Simulation summary

Crystal & Symmetry & System & Method & Formation energy with Fermi level in mid gap [eV] \\
\hline
ordered Mg$_{0.5}$Zn$_{0.5}$Te$_{0.5}$Se$_{0.5}$ & R3m & tellurium vacancy defect, optimal growth conditions for forming the defect & r²SCAN+rVV10 with HSE06 band edges & 2.66 \\
barium hexaselenohypodiphosphate & P2$_{1}$/c & nitrogen-for-selenium substitution, at (0.15, 0.2, 0.96), Wyckoff 4e, for the growth condition that minimizes the defect's E$_{f}$ & r²SCAN+rVV10 with HSE06 band edges & 1.82 \\